| compound | system | method | remark | result |
|---|---|---|---|---|
| bare α-quartz SiO2(0001), closed by siloxane bridges | etch step (*O)3SiF + HF(g) + HF(g) → (*O)2SiF2 + *OH + HF(g) (HF breaking the Si-O back bond, with a second HF as the proton's relay; once the site has reacted with 1 HF), 1.44 nm² cell | HSE06-D3(BJ)//r²SCAN+rVV10 with a CCSD(T) cluster correction | not checked against measurements | E(slab with both reactants co-adsorbed) − E(slab) − ΣE(isolated molecules) -0.60 eV; ΔE_rxn with reactants and products at infinite separation 0.28 eV; E(adsorbed products) − E(separated reactants) 0.00 eV |
| Si3N4 (amorphous, surface NH2: 4.3 nm⁻², surface NH: 4.3 nm⁻²) | etch step (*N)Si(OH)3 + H2O(g) + H2O(g) → *NH + H2O(g) + Si(OH)4(g) (H2O breaking the last Si-N back bond, with a second H2O as the proton's relay; once the site has reacted with 2 H2O), reacting Si initially has nearest neighbors O at 1.62, 1.64 and 1.64 Å and N at 1.75 Å and loses its bond to the one at 1.75 Å, 1.16 nm² cell | RPBE//r²SCAN+rVV10 | not checked against measurements; one patch of a glass that a learned potential made; one site of one small amorphous model; the surface is metastable, as it has a lower form | E(slab with both reactants co-adsorbed) − E(slab) − ΣE(isolated molecules) -0.45 eV |